Computed values

Crystal	Space group	Theory	Net magnetic moment [μB/atom]
Th5IrGa3P3	P3m1	r2SCAN	0.00